{"compound": "Na4Au2I5Cl", "space_group": "C2/m", "method": "HSE12", "theoretical E_g (direct) [eV]": 2.616}